When a Σ = 11 (332) CSL boundary in copper with C inserted in void 1 and O in place of the loosely packed Cu atom is calculated with r²SCAN (our DFT code, on a learned potential's structure, mesh ang: 32), the segregation energy per point defect is -0.96 eV.

We ran r²SCAN (VASP, on a learned potential's structure, coarse mesh) on the Mo Σ11(113) grain boundary with C at interstitial site 2 and found that its segregation energy per point defect is -1.94 eV and its grain-boundary energy γGB is 1.19 J/m².

When Rh Σ11(332) GB (structure II) + S_i (site 1, 4× cell) is calculated with PET-MAD (a learned potential), the segregation energy per point defect is -2.46 eV and the excess volume ΔV/A is 0.311 angstrom.

When the S-decorated Σ3(111) GB in Mo (interstitial position 2) is calculated with r²SCAN (our DFT code, on a learned potential's structure, mesh ang: 32), the segregation energy per point defect is -2.29 eV and the grain-boundary energy γGB is -0.0400 J/m².